Computed values

r2SCAN run on As-doped 4H-SiC (P6₃mc, 3.0×10²¹ cm⁻³, 6.25% of Si sites substituted), periodic supercell, dopant charge state q = 0, k site next to 4 C, undoped r2SCAN cell parameters, site point group 3m, SOC not included (remark: not checked against measurements; another form is close in energy, and other methods may prefer it; the Fermi level is uncertain) finished: penetration of the Fermi level into the conduction band = 0.404 eV
r²SCAN on r²SCAN+rVV10 geometries run on 2H polytype of WS₂ (P63/mmc) with bromine replacing 6.25% of the sulfur (2.3×10²¹ dopant atoms per cm³), bulk layered compound, periodic impurities in the neutral charge state, lattice vectors from r2SCAN+rVV10 before doping, SOC off (remark: not checked against measurements) finished: EF − EC (rigid-band approximation, undoped host at the same electron concentration) = 0.272 eV, Fermi-level density of states N(EF) for the same number of electrons in rigid host bands = 1.6e+22 per eV per cm³
r2SCAN run on GaN (P63mc) with S on 2.08% of the N sites (9.2×10²⁰ cm⁻³), periodic array of neutral dopants, at the undoped r2SCAN lattice, no spin-orbit coupling (remark: not checked against measurements) finished: penetration of the Fermi level into the conduction band = 1.158 eV
TASK on r²SCAN geometries run on ZnO:Si (P6_3mc, N_Si = 5.9×10²⁰ cm⁻³, substitutional on 1.39% of the Zn sublattice), non-SOC calculation, ordered array of neutral impurities, host at its undoped r2SCAN lattice constants (remark: not checked against measurements) finished: EF − EC (rigid-band approximation, undoped host at the same electron concentration) = 1.139 eV, Fermi-level density of states N(EF) for the same number of electrons in rigid host bands = 2e+21 per eV per cm³
r2SCAN run on 4H-SiC (P63mc) with Sb on 2.08% of the Si sites (1.0×10²¹ cm⁻³), periodic array of neutral dopants, site beside 4 C (hexagonal), at the undoped r2SCAN lattice, site symmetry 3m, no spin-orbit coupling (remark: not checked against measurements; another form is close in energy, and other methods may prefer it) finished: EF − EC (rigid-band approximation, undoped host at the same electron concentration) = 0.331 eV, Fermi-level density of states N(EF) for the same number of electrons in rigid host bands = 6.6e+21 per eV per cm³
TASK on r²SCAN geometries run on P-doped 4H-SiC (P6₃mc, 1.0×10²¹ cm⁻³, 2.08% of Si sites substituted), periodic supercell, dopant charge state q = 0, k site next to 4 C, undoped r2SCAN cell parameters, site point group 3m, SOC not included (remark: not checked against measurements; another form is close in energy, and other methods may prefer it) finished: penetration of the Fermi level into the conduction band = 0.376 eV
HSE06 on r²SCAN geometries run on crystalline SiGe (F-43m) containing 6.25 P_Ge impurities per hundred Ge sites (1.5×10²¹ cm⁻³), ordered alloy supercell, periodic charge-neutral doping, pristine r2SCAN lattice constants, SOC not included (remark: not checked against measurements; the sampled k-points may miss some valleys) finished: penetration of the Fermi level into the conduction band = 0.361 eV
LAK on r²SCAN geometries run on Sn-substituted InGaZnO₄ (R3m, 25% of the Ga sublattice, 3.1×10²¹ cm⁻³), layered Ga/Zn ordering, periodically repeated neutral impurities, r2SCAN lattice of the pure host crystal, spin-orbit coupling not included (remark: not checked against measurements) finished: Fermi level relative to the conduction band minimum of the undoped host at the same electron concentration with a jellium background = 1.961 eV
r2SCAN run on SnO2 (P42/mnm) with Ta on 3.12% of the Sn sites (8.6×10²⁰ cm⁻³), periodic array of neutral dopants, at the undoped r2SCAN lattice, no spin-orbit coupling (remark: not checked against measurements; the Fermi level is uncertain) finished: penetration of the Fermi level into the conduction band = 1.076 eV
TASK on r²SCAN geometries run on SiGe (F-43m) with Bi replacing 1.56% of the Ge atoms (3.7×10²⁰ cm⁻³), ordered alloy supercell, periodic charge-neutral doping, pristine r2SCAN lattice constants, SOC not included (remark: not checked against measurements) finished: Fermi level relative to the conduction band minimum of the undoped host at the same electron concentration with a jellium background = 0.148 eV
HSE06 on r²SCAN geometries run on InGaZnO4 (R3m) with Ta on 11.1% of the In sites (1.4×10²¹ cm⁻³), crystal with Ga and Zn in separate layers, periodic array of neutral dopants, at the undoped r2SCAN lattice, no spin-orbit coupling (remark: not checked against measurements) finished: penetration of the Fermi level into the conduction band = 1.825 eV
r2SCAN run on Sc-doped ZnO (P63mc, 6.25% of Zn sites substituted, 2.6×10²¹ cm⁻³), non-SOC calculation, ordered array of neutral impurities, host at its undoped r2SCAN lattice constants (remark: not checked against measurements) finished: Fermi level relative to the conduction band minimum of the undoped host at the same electron concentration with a jellium background = 1.785 eV
TASK on r²SCAN geometries run on InAs (F-43m) with Te replacing 3.7% of the As atoms (6.6×10²⁰ cm⁻³), regular array of uncharged dopant atoms, r2SCAN+rVV10-optimized cell of the undoped host, spin-orbit effects omitted (remark: not checked against measurements; the sampled k-points may miss some valleys) finished: Fermi level relative to the conduction band minimum of the undoped host at the same electron concentration with a jellium background = 1.288 eV
r2SCAN run on InP (F-43m) with Sn on 3.12% of the In sites (6.1×10²⁰ cm⁻³), periodic array of neutral dopants, at the undoped r2SCAN+rVV10 lattice, no spin-orbit coupling (remark: not checked against measurements; the sampled k-points may miss some valleys) finished: Fermi level relative to the conduction band minimum of the undoped host at the same electron concentration with a jellium background = 0.919 eV
r2SCAN run on Ti-doped ZnO (P63mc, 2.78% of Zn sites substituted, 1.2×10²¹ cm⁻³), non-SOC calculation, ordered array of neutral impurities, host at its undoped r2SCAN lattice constants (remark: not checked against measurements) finished: EF − EC (rigid-band approximation, undoped host at the same electron concentration) = 1.677 eV, Fermi-level density of states N(EF) for the same number of electrons in rigid host bands = 3.1e+21 per eV per cm³
r²SCAN on r²SCAN+rVV10 geometries run on 2H polytype of WS₂ (P63/mmc) with chlorine replacing 6.25% of the sulfur (2.3×10²¹ dopant atoms per cm³), bulk layered compound, periodic impurities in the neutral charge state, lattice vectors from r2SCAN+rVV10 before doping, SOC off (remark: not checked against measurements; the sampled k-points may miss some valleys) finished: Fermi level relative to the conduction band minimum of the undoped host at the same electron concentration with a jellium background = 0.271 eV
LAK on r²SCAN geometries run on cubic SiC (3C, F-43m) doped with 4.5×10²⁰ cm⁻³ Te (0.926% of the Si sites), non-SOC calculation, ordered array of neutral impurities, host at its undoped r2SCAN lattice constants (remark: not checked against measurements) finished: penetration of the Fermi level into the conduction band = 0.420 eV
LAK on r²SCAN geometries run on 4H-SiC (P63mc) with N on 6.25% of the C sites (3.0×10²¹ cm⁻³), periodic array of neutral dopants, site beside 4 Si (quasi-cubic), at the undoped r2SCAN lattice, site symmetry 3m, no spin-orbit coupling (remark: not checked against measurements; another form is close in energy, and other methods may prefer it) finished: EF − EC (rigid-band approximation, undoped host at the same electron concentration) = 0.533 eV, Fermi-level density of states N(EF) for the same number of electrons in rigid host bands = 1.1e+22 per eV per cm³
r2SCAN run on GaAs (F-43m) with Si on 3.12% of the Ga sites (6.9×10²⁰ cm⁻³), periodic array of neutral dopants, at the undoped r2SCAN lattice, no spin-orbit coupling (remark: not checked against measurements; the sampled k-points may miss some valleys) finished: Fermi level relative to the conduction band minimum of the undoped host at the same electron concentration with a jellium background = 0.744 eV
TASK on r²SCAN geometries run on InGaZnO4 (R3m) with Zr on 25% of the Ga sites (3.1×10²¹ cm⁻³), crystal with Ga and Zn in separate layers, periodic array of neutral dopants, at the undoped r2SCAN lattice, no spin-orbit coupling (remark: not checked against measurements) finished: Fermi level relative to the conduction band minimum of the undoped host at the same electron concentration with a jellium background = 1.933 eV
TASK on r²SCAN geometries run on In-doped ZnO (P63mc, 6.25% of Zn sites substituted, 2.6×10²¹ cm⁻³), non-SOC calculation, ordered array of neutral impurities, host at its undoped r2SCAN lattice constants (remark: not checked against measurements; the Fermi level is uncertain) finished: penetration of the Fermi level into the conduction band = 1.640 eV
r2SCAN run on I-doped ZnO (P63mc, 2.78% of O sites substituted, 1.2×10²¹ cm⁻³), non-SOC calculation, ordered array of neutral impurities, host at its undoped r2SCAN lattice constants (remark: not checked against measurements) finished: penetration of the Fermi level into the conduction band = 1.209 eV
r2SCAN run on GaAs (F-43m) with Sn replacing 3.12% of the Ga atoms (6.9×10²⁰ cm⁻³), non-SOC calculation, ordered array of neutral impurities, host at its undoped r2SCAN lattice constants (remark: not checked against measurements) finished: EF − EC (rigid-band approximation, undoped host at the same electron concentration) = 0.747 eV, Fermi-level density of states N(EF) for the same number of electrons in rigid host bands = 3.3e+21 per eV per cm³
TASK on r²SCAN geometries run on cubic SiC (3C, F-43m) doped with 4.5×10²⁰ cm⁻³ As (0.926% of the Si sites), non-SOC calculation, ordered array of neutral impurities, host at its undoped r2SCAN lattice constants (remark: not checked against measurements) finished: EF − EC (rigid-band approximation, undoped host at the same electron concentration) = 0.324 eV, Fermi-level density of states N(EF) for the same number of electrons in rigid host bands = 2.2e+21 per eV per cm³